At the DFT-PBEsol level, neutral Al on the Cr site in TiCrAlC (P6̄m2) (32-atom supercell, elemental reference states) (remark: doubtful: the cells may be in different spin or electronic states, so their differences needn't come from the stated change) shows an E_f of 0.92 eV.
According to DFT-PBEsol, Ir3RuO8 (Immm) has an incompressibility of 297 GPa.
According to PET-MAD-S 1.6 (machine-learned potential), the (100) surface of YIrPtSi2 (P4/nmm) (4.1 Å film) has a surface energy per unit area of 1.79 J/m2.
According to DFT-HSE06, a Co substitutional on Pd in palladium diselenide (P2₁/c) (1 out of 12) (remark: doubtful: it includes the strain energy of another functional's geometry) has a substitution energy of 3.09 eV.
According to vdW-DF-cx, Pd substituting for Fe in L12 Ni3Fe (Pm-3m) (1 in 8) (remark: doubtful: it includes the strain energy of another functional's geometry) has a substitution energy of 0.55 eV.
At the DFT-PBEsol level, MnSe₂O₅(001) (C2/c) (7.6 Å slab) shows a magnetic moment of 0.62 Bohr magnetons per atom.
According to BLYP, Nb₂MnPd(110) (P4/mmm) (8.1 Å slab) has a near-Fermi-level density of states (DOS, window half-width ≈ 0.2 eV) of 0.852 states/eV per atom.
According to HISS+SOC, the (100) surface of Au (C2/m) (8.9 Å film) has an E_vac − E_F of 5.19 eV. Experimentally, Au (fcc, Fm-3m) has a work function of 5.22 eV (single crystal, (100) face).
At the DFT-HSE06 level, a neutral missing O atom (next to 1 Pb, 1 Ti and 1 Zr) in lead zirconate titanate 50/50 (Cm) (40 atoms per supercell) shows a mean radial displacement of the defect's first coordination shell (positive outward) of -0.015 angstrom and a maximum host-atom displacement of 0.281 angstrom.
At the DFT-r2SCAN level, Ta₂NbCo₉(0001) (R3̄m) (18.5 Å slab) (remark: doubtful) shows a surface energy per unit area of 2.21 J/m2.
At the r2SCAN+SOC level, the (100) surface of Ag3Al (C2/m) (10.0 Å film) shows an E_vac − E_F of 4.24 eV.
According to DFT-PBEsol, InAlTe₂ (R3m) has a volume per atom of 27.3 Å^3/atom.
According to DFT-PBEsol, a Ni substitutional on Cu in wurtzite-stannite MgCu₂SiSe₄ (1 out of 8) has a substitution energy of 0.71 eV.
At the DFT-r2SCAN level, neutral Y on the I site (site 3 of 5) in Y₆CoI₁₀ (P1̄) (34-atom supercell, elemental reference states) shows an E_f of 4.46 eV.
According to PBEsol+DMFT, MoVSeTe₃ (C2/m) has a largest persistent d-electron local moment in the paramagnet of 0.483 Bohr magnetons, a maximum equal-time d-shell moment of 1.941 Bohr magnetons and an effective mass enhancement of 1.347.
According to BEEF-vdW, Fe₄Co (Fmmm) has a computed band gap of 0.00 eV.
According to r2SCAN+rVV10+SOC, Ga2AsBi (I-42d) (remark: doubtful: the gap is so narrow that the bands may be crossed or inverted) has a computed smallest valence-to-conduction band gap at the same k-point of 0.041 eV.
At the r2SCAN+D3(BJ)-ATM level, a neutral missing C atom (site 2 of 2) in V₈GaC₄ (P1̄) (26 atoms per supercell) shows a near-Fermi-level density of states (DOS, window half-width ≈ 0.4 eV) of 0.736 states/eV per atom.
At the DFT-r2SCAN level, a Cd substitutional on Sr in distrontium copper trioxide (Immm) (1 out of 10) shows a lattice parameter a of 3.478 angstrom, a b of 3.912 angstrom, a cell parameter along the c axis of 12.55 angstrom, an average distance from the dopant site to its 7 nearest neighbors of 2.521 angstrom and a relative change in volume per atom of -1.686 %.
At the PET-OMAD-S (machine-learned potential) level, La₄RuAu₃ (Pmm2) (remark: doubtful: it relaxed to a cell whose proportions differ from the given one's by over 8%) shows a heat of formation of -0.71 eV atom⁻¹.
At the r2SCAN+D3(BJ) level, a La substitutional on Ta in 2H-tantalum(IV) sulfide (P6₃/mmc) (1 out of 8) (remark: doubtful: the cells may differ in a second way, such as a distortion that only some of them made, so their differences needn't come from the stated change) shows a near-Fermi-level density of states (DOS, window half-width ≈ 0.4 eV) of 0.434 states/eV per atom.
At the DFT-r2SCAN level, IrNi₂ (I4/mmm) shows a lattice parameter a of 2.630 angstrom and a cell parameter along the c axis of 10.24 angstrom.
At the DFT-HSE06 level, YScCS(112̄0) (R3m) (3.6 Å slab) shows a computed smallest valence-to-conduction band gap at the same k-point of 2.067 eV.
According to r2SCAN+D3(BJ), Mg₆ZnIn₂ (P6̄2m) has a near-Fermi-level density of states (DOS, window half-width ≈ 0.4 eV) of 0.363 states/eV per atom.
At the DFT-HSE06 level, Hf₃TiTa₄Cr₄ (P2/m) shows a heat of formation of 0.54 eV atom⁻¹.
According to HISS, a free-standing 2D crystal of BaRh₂F₁₂ (P1̄) (1 layer thick) has an electron affinity χ of 8.46 eV.
According to DFT-r2SCAN, a (101̄1) thin film of Pt₂B (thickness ≈ 10 Å) has an E_vac − E_F of 5.11 eV.
According to DFT (LDA), neutral Cu on the S site in Cu₂ZrSSeTe (P1̄) (24-atom supercell, elemental reference states) (remark: doubtful: it includes the strain energy of another functional's geometry) has an E_f of 4.69 eV.
At the DFT-PBEsol level, Ta₄SnC₂As (P6̄m2) shows an incompressibility of 203 GPa.
According to DFT-PBEsol, a neutral missing As atom (site 2 of 2) in seligmannite (CuPbAsS₃) (24-atom supercell, elemental reference states) (remark: doubtful) has an E_f of 2.46 eV.
According to DFT-PBEsol, a Fe substitutional on Ru (site 4 of 4) in Ru₇Co (P6̄m2) (doped with 3.57% iron) has a DOS spin polarization near E_F of -1.08 % and a largest on-site spin moment of 1.532 Bohr magnetons.
At the DFT-HSE06 level, an Ir substitutional on Mg in wurtzite magnesium telluride (doped with 4.17% iridium) shows a computed largest spacing between adjacent energy levels near the Fermi level of 1.764 eV, a computed occupied-unoccupied gap of 1.764 eV, a total magnetization of the cell of 3 Bohr magnetons and a largest on-site spin moment of 1.684 Bohr magnetons. In the lab, undoped MgTe (β, wurtzite, P63mc) shows a band gap of 3.49 eV (direct).